DFT results

We ran r2SCAN+rVV10 on the rubidium mercury uranium selenide Rb2HgU3Se8 (space group P1) and found that its atomic volume is 34.6 A^3/atom.
When the scandium magnesium antimonide Sc5MgSb6 (space group C2/m) is calculated with r2SCAN+rVV10, the atomic volume is 25.4 A^3/atom.
When the potassium sodium plutonium oxide KNa2PuO5 (space group Immm) is calculated with r2SCAN+U, the atomic volume is 15.3 A^3/atom.
When Ca2CuAu4Si3 (space group P-4m2) is calculated with r2SCAN meta-GGA, the atomic volume is 18.9 A^3/atom.
We ran r2SCAN+rVV10 on C18H24CuN6O6 (space group P-1) and found that its atomic volume is 8.7 A^3/atom.
We ran r2SCAN meta-GGA on NpMn2Ge2 (space group I4/mmm) and found that its atomic volume is 18.5 A^3/atom.
We ran r2SCAN meta-GGA on Zr3Au2Zn7 (space group R-3m) and found that its atomic volume is 16.6 A^3/atom.
We ran r2SCAN meta-GGA on CaFe4P12 (space group Im-3) and found that its atomic volume is 13.9 A^3/atom.
We ran r2SCAN meta-GGA on the Ce-Au-Sn compound Ce3Au6Sn5 (space group Pmmn) and found that its atomic volume is 23.3 A^3/atom.
When AgSe2TeY4 (space group P2/m) is calculated with r2SCAN+rVV10, the atomic volume is 25.6 A^3/atom.
When Zr3Pd4Bi2Sb2 (space group I-42m) is calculated with r2SCAN meta-GGA, the atomic volume is 23.6 A^3/atom.
We ran r2SCAN meta-GGA on F6Li2O2PSb (space group P1) and found that its atomic volume is 14.0 A^3/atom.